Computed values

crystal; case; method; remark; result
amorphous oxide of Ga and Zn in the atomic ratio 1:1; "O atom (bonded to 2 Ga and 1 Zn; 3.21 Å from the defect) at an O vacancy holding one H (charge -1; as H on metal; the missing O was bonded to 2 Ga and 1 Zn; nearest metals Ga at 1.8 Å, Ga at 1.8 Å, Zn at 2.4 Å, Zn at 3.0 Å and Zn at 3.3 Å)"; HSE06 on r2SCAN geometries; "such values missed their lab check; a learned potential made the glass; metals trap two of the electrons"; ¹⁷O quadrupolar coupling constant C_Q -3.35 MHz
amorphous 2:3:1 indium-gallium-zinc oxide; "O atom (of a hydroxyl; neighbours In at 2.23 Å (which has 4 O), In at 2.28 Å (6 O), In at 2.40 Å (6 O); H at 0.978 Å; 0.98 Å from the defect) at an O vacancy holding two H (charge +2; as one H on metal and a hydroxyl; the missing O was bonded to 2 In and 1 Ga; nearest metals Ga at 1.8 Å, In at 2.1 Å, In at 2.5 Å, Ga at 2.9 Å and Zn at 3.1 Å)"; r²SCAN; "such values missed their lab check; a learned potential made the glass"; "¹⁷O quadrupolar coupling constant C_Q -4.87 MHz; electric field gradient asymmetry parameter 0.44"
amorphous In-Zn oxide (In:Zn = 2:1); "O atom (bonded to 4 In; 3.12 Å from the defect) at an O vacancy holding one H (charge +1; as H on metal; the missing O was bonded to 3 In and 1 Zn; nearest metals Zn at 2.0 Å, In at 2.1 Å, In at 2.2 Å, In at 2.8 Å and In at 3.5 Å)"; r²SCAN; "such values missed their lab check; a learned potential made the glass"; "¹⁷O quadrupolar coupling constant C_Q 3.72 MHz; electric field gradient asymmetry parameter 0.66"
amorphous 3:2:1 indium-gallium-zinc oxide; O atom (bonded to 2 In and 1 Ga at 1.85 to 2.19 Å), defect-free, quenched sample 5; r²SCAN; "such values missed their lab check; a learned potential made the glass"; "¹⁷O quadrupolar coupling constant C_Q 2.75 MHz; electric field gradient asymmetry parameter 0.75"